Computed values

DFT (r2SCAN) predicts that Ni3Zn (I4/mmm, no. 139) has a reflectance (450 nm) of 61 %, a reflectance (550 nm) of 69 %, a reflectance (633 nm) of 70 % and a reflectance (650 nm) of 70 %. DFT (r2SCAN) gives TaIrZn (P-62m, no. 189) a states at the Fermi level per eV per atom of its element (Ta 5d) of 1.17, a states at the Fermi level per eV per atom of its element (Ir 5d) of 0.43 and a states at the Fermi level per eV per atom of its element (Zn 3d) of 0.021. r2SCAN+U gives MgV3O(PO4)3 (P2_1, no. 4) a volume of 12.0 Å³/atom. DFT (r2SCAN) gives Bi2MgSnO6 (R3, no. 146) a gap slope with pressure of -9.9 meV/GPa, a theoretical gap slope with log volume of 0.88 eV, a theoretical least direct gap slope with log volume of 0.87 eV and a hydrostatic bulk modulus of 88.9 GPa. DFT (r2SCAN) predicts that Ag2MnSiS4 (I-42m) has a field gradient Vzz (Si) of 0.21 ×10²¹ V/m², a field gradient's asymmetry (Si) of 0.06, a field gradient Vzz (S) of 10.5 ×10²¹ V/m², a field gradient's asymmetry (S) of 0.31, a quadrupole coupling size (S) of 17.6 MHz and a highest NQR line (S) of 8.95 MHz. hybrid DFT (HSE06) predicts that TaNiTe5 (Cmcm, no. 63) has a theoretical band gap of 0.00 eV. DFT (r2SCAN) gives Y3Mg2AgAu2In (Amm2) an interband ε2 (0.5 eV) of 44, an interband ε2 (0.75 eV) of 36, an interband ε2 (1 eV) of 31, an interband ε2 (1.25 eV) of 29, an interband ε2 (1.5 eV) of 23 and an interband ε2 (2 eV) of 19. r2SCAN+U predicts that V3O2F6 (P-1, no. 2) has an electrons per atom (filled shells, V 3d) of 2.9, a band centre from the valence band top (filled shells, V 3d) of -2.90 eV, an electrons per atom (filled shells, O 2p) of 4.8, a band centre from the valence band top (filled shells, O 2p) of -3.86 eV, an electrons per atom (filled shells, F 2p) of 5.6 and a band centre from the valence band top (filled shells, F 2p) of -5.36 eV. r2SCAN+rVV10 gives Rb2CaCd2S4 (C2/m, no. 12) an electrons per atom (filled shells, Rb 4p) of 6.0, a band centre from the valence band top (filled shells, Rb 4p) of -10.43 eV, an electrons per atom (filled shells, Cd 4d) of 10, a band centre from the valence band top (filled shells, Cd 4d) of -7.93 eV, an electrons per atom (filled shells, S 3p) of 5.3 and a band centre from the valence band top (filled shells, S 3p) of -1.62 eV. DFT (r2SCAN) gives MgZrIrPt (F-43m, no. 216) an absorption of a small sphere in water (400 to 700 nm) of 19 μm²/μm³ and an absorption of a small sphere in water (700 to 1350 nm) of 6.2 μm²/μm³. DFT (r2SCAN) gives La2YZrP4 (P2/m) a states at the Fermi level per eV per atom of its element (La 5d) of 0.28, a states at the Fermi level per eV per atom of its element (La 4f) of 0.062, a states at the Fermi level per eV per atom of its element (Y 4d) of 0.21, a states at the Fermi level per eV per atom of its element (Zr 4d) of 0.54 and a states at the Fermi level per eV per atom of its element (P 3p) of 0.082. DFT (r2SCAN) predicts that YZnAl2 (Cmcm, no. 63) has a field gradient Vzz (Y) of -0.35 ×10²¹ V/m², a field gradient's asymmetry (Y) of 0.25, a field gradient Vzz (Zn) of 2.60 ×10²¹ V/m², a field gradient's asymmetry (Zn) of 0.97, a quadrupole coupling size (Zn) of 7.68 MHz and a highest NQR line (Zn) of 2.04 MHz. DFT (r2SCAN) predicts that Ag4P2S7 (C2/c, no. 15) has an electrons per atom (filled shells, Ag 4d) of 9.9, a band centre from the valence band top (filled shells, Ag 4d) of -2.98 eV, an electrons per atom (filled shells, P 3p) of 2.8, an electrons per atom (filled shells, S 3p) of 4.6 and a band centre from the valence band top (filled shells, S 3p) of -3.17 eV. r2SCAN+rVV10 gives BaCuCrTe3 (P2_1/m, no. 11) a bulk modulus of 42 GPa. DFT (r2SCAN) predicts that Rb3Y2ScO6 (C2/m, no. 12) has a nearest neighbours (Sc–O) of 2.19 Å, a nearest neighbours (Y–O) of 2.30 Å and a nearest neighbours (Rb–O) of 2.85 Å. DFT (r2SCAN) predicts that PdTi5S10 (P-1, no. 2) has a states at the Fermi level per eV per atom of its element (Pd 4d) of 0.45, a states at the Fermi level per eV per atom of its element (Ti 3d) of 0.31 and a states at the Fermi level per eV per atom of its element (S 3p) of 0.080.